DFT results

isolated system of one neutral selenium atom and one neutral barium atom, lowest state identified, spin-unrestricted SCF / scalar-relativistic ωB97M-V (remark: unlike r2SCAN's) / excess of α over β electrons at an interatomic distance of 1.4 Å: 0.00
isolated system of one neutral copper atom and one neutral rubidium atom, lowest state identified, spin-unrestricted SCF / scalar-relativistic r²SCAN / excess of α over β electrons at an interatomic distance of 1.2 Å: 0.00 / excess of α over β electrons at an interatomic distance of 1.3 Å: 0.00 / excess of α over β electrons at an interatomic distance of 1.4 Å: 0.00 / excess of α over β electrons at an interatomic distance of 1.5 Å: 0.00 / excess of α over β electrons at an interatomic distance of 1.6 Å: 0.00 / excess of α over β electrons at an interatomic distance of 1.8 Å: 0.00
isolated system of one neutral molybdenum atom and one neutral lanthanum atom, lowest state identified, spin-unrestricted SCF / scalar-relativistic r²SCAN / excess of α over β electrons at an interatomic distance of 0.8 Å: 1 / excess of α over β electrons at an interatomic distance of 0.9 Å: 1 / excess of α over β electrons at an interatomic distance of 1 Å: 1 / excess of α over β electrons at an interatomic distance of 1.1 Å: 1 / excess of α over β electrons at an interatomic distance of 1.2 Å: 1 / excess of α over β electrons at an interatomic distance of 1.3 Å: 1
isolated system of one neutral nickel atom and one neutral tin atom, lowest state identified, spin-unrestricted SCF / scalar-relativistic PBE0 (remark: unlike r2SCAN's) / excess of α over β electrons at an interatomic distance of 0.35 Å: 0.00 / excess of α over β electrons at an interatomic distance of 2.2 Å: 2
isolated system of one neutral zinc atom and one neutral bismuth atom, lowest state identified, spin-unrestricted SCF / scalar-relativistic r²SCAN (remark: spin-contaminated, so the true ground state's may differ) / excess of α over β electrons at an interatomic distance of 0.4 Å: 1
isolated system of one neutral beryllium atom and one neutral nitrogen atom, lowest state identified, spin-unrestricted SCF / scalar-relativistic Hartree-Fock (remark: unlike r2SCAN's) / excess of α over β electrons at an interatomic distance of 1.2 Å: 3 / excess of α over β electrons at an interatomic distance of 1.3 Å: 3
isolated system of one neutral scandium atom and one neutral copper atom, lowest state identified, spin-unrestricted SCF / scalar-relativistic CCSD(T) (remark: less sure, as one determinant describes the pair poorly; unlike r2SCAN's) / excess of α over β electrons at an interatomic distance of 0.25 Å: 0.00
an isolated pair of neutral Xe and Pb atoms, lowest electronic state found, spin-unrestricted / scalar-relativistic r²SCAN / excess of α over β electrons at an interatomic distance of 0.4 Å: 2 / excess of α over β electrons at an interatomic distance of 0.45 Å: 2 / excess of α over β electrons at an interatomic distance of 0.5 Å: 2 / excess of α over β electrons at an interatomic distance of 0.7 Å: 4 / excess of α over β electrons at an interatomic distance of 0.8 Å: 4 / excess of α over β electrons at an interatomic distance of 0.9 Å: 2